Simulation summary

Task: estimate the DFT-r2SCAN result for Fe5GaIn2 [P4/mmm] (at 5 GPa).
Answer: a-axis lattice constant 6.279 angstrom, c 5.658 angstrom, mass density 8.614 g/cc, average nearest-neighbor distance 2.577 angstrom, shortest bond length from Fe to its first coordination sphere 2.520 angstrom and d_max from Fe to its first coordination shell 3.140 angstrom

Q: What does mBEEF give for cubic intermetallic Hg7Al [Fm-3m, #225]?
A: The V/N is 25.3 Å^3/atom.

Q: What does DFT-r2SCAN give for hexagonal intermetallic ZrMn6GaSn5 [P-6m2, #187] (lattice parameters set to ZrMn6GaPb5 values)?
A: The net spin moment is 1.73 μB/atom.

Q: What does PET-OMat-S (machine-learned potential) give for tetragonal gold mercury gallium telluride AuHg2GaTe4 [I-42m, #121] (remark: without LO-TO splitting)?
A: The top zone-centre optical mode is 173 1/cm.